Calculated properties

compound, symmetry, system, theory, electron band mass [m_0]
rhombohedral B₇As₃Sb₄, "R3, No. 146", -3.6% (0001) biaxial strain, GLLB-SC, 0.34
monoclinic H₈NC₃Cl, "P2₁/c, No. 14", +2.4% [010] uniaxial strain, vdW-DF3-opt2, 1.90
rhombohedral Be₂BO₃H, "R-3c, No. 167", "+3% biaxial strain in (0001), no Poisson relaxation", mTASK, 3.14
monoclinic MgGe₂I₆, "C2/m, No. 12", -, MS-PBEl, 0.44